Simulation summary

r²SCAN+D3(BJ) run on HfTa2S2Se4 [P3m1], +1.5% biaxial strain in the (0001) plane finished: volume = 23.4 Å³ per atom
r²SCAN+D3(BJ) run on CSe2 [P4_2/mnm], 1 GPa finished: volume = 27.1 Å³ per atom
r2SCAN run on GaSe2 [P1] finished: volume = 26.0 Å³ per atom
optPBE-vdW run on Ta5VSi4 [P4/m] finished: volume = 15.6 Å³ per atom